Simulation summary

## lutetium manganese cobalt boride Lu2MnCo5B2 (P4/mbm)
r²SCAN results
D_calc: 10.05 g/cm³
energy relative to competing phases: 48 meV atom⁻¹
E_coh: 5.11 eV atom⁻¹
total DOS at the Fermi energy: 0.34 per eV per atom

## platinum silicide PtSi2 (Pa-3)
r²SCAN results
D_calc: 8.21 g/cm³
energy relative to competing phases: 202 meV atom⁻¹
E_coh: 5.26 eV atom⁻¹
total DOS at the Fermi energy: 0.52 per eV per atom

## potassium niobium sulfide KNbS2 (P63/mmc)
r²SCAN results
D_calc: 4.06 g/cm³
energy relative to competing phases: -9 meV atom⁻¹
E_coh: 4.70 eV atom⁻¹

## tin boride SnB6 (P-3m1)
r²SCAN results
D_calc: 3.72 g/cm³
energy relative to competing phases: 76 meV atom⁻¹
E_coh: 5.70 eV atom⁻¹
total DOS at the Fermi energy: 0.00 per eV per atom